Computed values

When NbC (Fm-3m) is measured, the Debye temperature is 761 K (calorimetric, per gram-atom basis, average or preferred value, low-temperature heat capacity). With DFT (PBEsol), we obtain for NbC (Amm2) (remark: doubtful: it relaxed to a cell whose proportions differ from the given one's by over 8%) a Debye temperature derived from elastic moduli of 552.4 K.
Calculations on KSnH (P2_1/m) with DFT (PBEsol) yield a Debye temperature derived from elastic moduli of 189.8 K.
With r2SCAN meta-GGA, we obtain for ordered Hf0.75Ti0.25Au (Fmm2) a Debye temperature derived from elastic moduli of 215.3 K.
With DFT (PBEsol), we obtain for ordered Sc0.5In0.5N (Pmma) a Debye temperature derived from elastic moduli of 611.2 K.
Calculations on Y2Pd3Pt3Si (P1) with PET-MAD-S 1.6 (machine-learned potential) yield a Debye temperature derived from elastic moduli of 252.8 K.
Calculations on CdZn3Se3Te (R3m) with DFT (PBEsol) yield a Debye temperature derived from elastic moduli of 232.9 K.
With r2SCAN meta-GGA, we obtain for Cu2MnSiS4 (I-42m) a Debye temperature derived from elastic moduli of 361.1 K.
Calculations on Ba2SH2 (P-3m1) with DFT (PBEsol) yield a Debye temperature derived from elastic moduli of 249.5 K.
With MACE-MPA-0 (machine-learned potential), we obtain for Li3Ag2O4 (C2/m) a Debye temperature derived from elastic moduli of 392.6 K.
Calculations on Co2Pt3Mn4 (C2/m) with MACE-MPA-0 (machine-learned potential) yield a Debye temperature derived from elastic moduli of 328.7 K.
With DFT (PBEsol), we obtain for Ba4PtAg2 (C2/m) a Debye temperature derived from elastic moduli of 137.7 K.
With PET-OMat-S (machine-learned potential), we obtain for Ba4Ni4SiGe7 (Cm) a Debye temperature derived from elastic moduli of 265.0 K.